crystal  system  theory  remark  C33 at fixed internal atomic coordinates [GPa]
polar orthorhombic (Pca21) Hf0.5Zr0.5O2 with Gd on 12.5% of the cation sites, Ce on 6.25% of the cation sites and compensating vacancies on 3.12% of the O sites  stress-free, one quasi-random Hf13Zr13Gd4Ce2O62 cell, single domain, axis 1 the long one and 3 along the polarization as counted from fluorite  r2SCAN+rVV10  the polar phase is strongly distorted; a more distorted form of the stress-free polar phase is lower  430
Ca-Nb co-doped wurtzite GaN with 33.3% Ca and 16.7% Nb on the cation sites  single-domain, fully relaxed Ga$_{24}$Ca$_{16}$Nb$_8$N$_{48}$ supercell, one special quasi-random structure  r2SCAN+rVV10  -  307
Pca2₁ ZrO$_2$ with 6.25% Ga on cation sites, compensated by vacancies on 1.56% of O sites  one Zr$_{30}$Ga$_2$O$_{63}$ quasi-random supercell as a single-domain (001) film, equibiaxial strain of -2%, Voigt axes set with 1 on the long axis and 3 on the polarization vector counted from the fluorite structure  r2SCAN+rVV10  -  452
ZrO$_2$ (polar orthorhombic, No. 29) doped with Al and V on 9.38% and 9.38% of the cation sites respectively  unstressed, one Zr$_{26}$Al$_3$V$_3$O$_{64}$ special quasi-random structure, single-domain, long axis labelled 1, positive 3 along the polarization relative to the fluorite parent phase  r2SCAN+rVV10  the polar phase is strongly distorted  437
Pca2₁ Hf$_{0.5}$Zr$_{0.5}$O$_2$ with 6.25% Ba on cation sites, compensated by vacancies on 3.12% of O sites  one Hf$_{15}$Zr$_{15}$Ba$_2$O$_{62}$ quasi-random supercell as a single-domain (001) film, equibiaxial strain of -2%, Voigt axes set with 1 on the long axis and 3 on the polarization vector counted from the fluorite structure  r2SCAN+rVV10  -  418
orthorhombic Pca2_1 ZrO$_2$ with La and Si on 12.5% and 6.25% of the cation sites and compensating V_O on 3.12% of the O sites  unstressed, one Zr$_{26}$La$_4$Si$_2$O$_{62}$ special quasi-random structure, single-domain, long axis labelled 1, positive 3 along the polarization relative to the fluorite parent phase  r2SCAN+rVV10  the polar phase is strongly distorted  396